defect-free In-O bonding site near the interface of an a-SiO2 film on a-InGaZnO4 (model 2), 0.4 Å into the amorphous SiO2 from interface 1, total charge 0, reaction: among the atoms of In-O + HCl, a step that breaks In-O, In-O and In-O and forms In-O, In-O, In-Cl and Zn-O by HISS (remark: one path at one site in one model; a more direct path may be much lower; an end point may not be fully relaxed; may include a change elsewhere in the stack; more than one step, with one saddle converged; not checked against measurements) → energy of the transition state relative to the neutral site alone and HCl in the gas 1.63 eV
a regular Si-Si bond near the interface of SiO2 on Si0.75Ge0.25(001) strained to Si, 1.6 Å into the Si0.75Ge0.25 from interface 1, total charge 0, reaction: Si-Si + HCl → Si-Cl + H-Si by HSE06 (remark: one path at one site in one model; more than one step, with one saddle converged; not checked against measurements) → energy of the transition state relative to the neutral site alone and HCl in the gas 2.26 eV
O vacancy near an interface of the HfO2/SiO2/Si(001) stack, 0.3 Å into the Si from interface 1, the upper (001) face of Si against SiO2, total charge 0, reaction: among the atoms of Si-Si + HCl, a step that breaks Si-Si, Hf-Cl and O-H and forms Si-H, Si-Cl and Si-H by r2SCAN (remark: one path at one site in one model; a more direct path may be much lower; an end point may not be fully relaxed; more than one step, with one saddle converged; not checked against measurements) → energy of the transition state relative to the neutral site alone and HCl in the gas 0.79 eV